Calculations on Mo-doped Σ5 (210)[001] symmetric tilt grain boundary in fcc Cu (GB solute coverage = 1.17 atoms nm⁻²) with GGA-PBEsol (remark: the same calculation in r2SCAN missed its lab check) yield an E_seg at the most stable site (reference: most stable site in bulk Cu, negative = bound) of -0.36 eV.